Simulation summary

[AM05] Nb5Si3 (#140): density of states within about 0.4 eV of the Fermi level = 0.433 states/eV per atom
[HSE06] Ru3Si2Ta (#123): density of states within about 0.4 eV of the Fermi level = 0.389 states/eV per atom